Computed values

trigonal MoSi4C5 [P3m1, #156], [0001] axis strained uniaxially by +3% by WC -> N(E) within ~0.2 eV of E_F 0.191 states/eV per atom